When RuTc5Sb (space group Cmce) is calculated with r2SCAN, the mass per unit volume is 10.30 g/cc, the energy above the convex hull of competing phases is 71 meV/atom, the cohesive energy E_c is 5.74 eV atom⁻¹ and the electronic density of states at the Fermi level N(E_F) is 0.81 per eV per atom.

We ran r²SCAN+U on GaFe3K4O8 (space group Cc) and found that its mass per unit volume is 3.57 g/cc and its energy above the convex hull of competing phases is 29 meV/atom.

When Sn2MgAs2 (space group C2) (ISPIN = 1) is calculated with r²SCAN+rVV10, the volume per atom is 29 Å³ per atom.

When MoNb2Te4 (space group P-1) is calculated with r²SCAN+rVV10, the enthalpy of formation is -0.4 eV atom⁻¹.

When MnV5Nb2SiB4 (space group Imm2) is calculated with r2SCAN (remark: the magnetic order is undecided), the largest atom-resolved magnetic moment is 2.56 μB, the volume magnetization μ_0M is 0.00 T and the magnitude of the spin polarisation of the Fermi-level density of states is 0.00 %.

When Ga5Ta4O8 (space group Cmcm) (no spin) is calculated with r2SCAN, the mass per unit volume is 7.86 g/cc, the cohesive energy E_c is 5.97 eV atom⁻¹ and the electronic density of states at the Fermi level N(E_F) is 0.131 per eV per atom.

We ran r2SCAN on the (001) surface of K3LiGe4 (space group Pnma) and found that its ionization potential is 2.3 eV.

We ran r²SCAN+U on molybdenum pentoxide (space group Pmmn) and found that its calculated direct band gap is 1.52 eV.

When Sn2Bi2O5 (space group P2_1) is calculated with r²SCAN+rVV10, the enthalpy of formation is -1.5 eV atom⁻¹.

When RuSrO5 (space group P4/nmm) is calculated with r2SCAN, the volume per atom is 15 Å³ per atom.

We ran r2SCAN on Mn8V7Si (space group Pm-3m) and found that its magnetic moment is 0.3 μ_B/atom.

When AgPd6Ni2 (space group I4/mmm) is calculated with r2SCAN, the largest atom-resolved magnetic moment is 1.11 μB, the volume magnetization μ_0M is 0.32 T, the magnitude of the spin polarisation of the Fermi-level density of states is 57 % and the energy of the lowest non-ferromagnetic order relative to the ferromagnetic state is 6 meV per magnetic atom.

When TiAgF6 (space group P-1) is calculated with r²SCAN, by a search for non-collinear orders, the total magnetization from a noncollinear calculation is 0.00 μB per formula unit.

We ran r²SCAN+rVV10 on the (011) surface of Cs2Ba3Bi4 (space group Pnma) and found that its surface energy γ is 0.5 J/m².

We ran r²SCAN+rVV10 on Fe4S3 (space group P-1) and found that its magnetic moment is 0.0 μ_B/atom.

When Al3P3N8 (space group P4332) is calculated with HSE06, the volume per atom is 8 Å³ per atom.